Calculated properties

FeMnSi₂ (No. 123) by DFT-PBEsol -> mean atomic volume 10 A^3/atom